r2SCAN+U run on Ba1 Cu1 O4 in P-1, triclinic finished: magnetic moment = 0.0 Bohr magnetons per atom
HSE run on barium metatantalate in Pbam, orthorhombic finished: electronic contribution to the dielectric constant = 4.23, frequency of the lowest-lying optic mode at the zone centre = 48 cm-1, ω_max(Γ) with LO–TO splitting = 864 cm-1
HSE run on Ba2 O3 Pd1 in Immm, orthorhombic finished: calculated minimum direct energy gap = 2.15 eV, bandgap calculated with spin–orbit coupling (SOC) = 1.69 eV
the Bethe-Salpeter equation (on r2SCAN's bands) run on Bi3 Lu1 O6 in R-3, rhombohedral, gap: HSE06 finished: lowest singlet exciton binding energy from the Bethe–Salpeter equation = 0.382 eV, energy separation from S_1 to the first bright excitonic state = 0.000 meV, E(first non-dark singlet) − E(S_1) = 0.000 meV, total oscillator strength of the first bright excitonic transition = 1.44 per nm³, lowest bright exciton oscillator strength for optimally polarised light = 2.2 per nm³, singlet–triplet exchange splitting of the lowest exciton = 118.6 meV